DFT results

compound	system	method	remark	(+2/0) charge transition level above the VBM of amorphous Si3N4 [eV]
interstitial silicon near the interface of SiO2 on Si3N4	distance 6.6 Å into a-Si3N4 from interface 2, bonding: 4 N (q = +4), 1 H + 2 N + 1 Si (q = -2)	TASK	one site in one model; its rebonding leaves an atom further out short of a bond; the defect moves or rebonds away from this site; not converged with the cell's size; the same calculation in HSE06 missed its lab check	1.55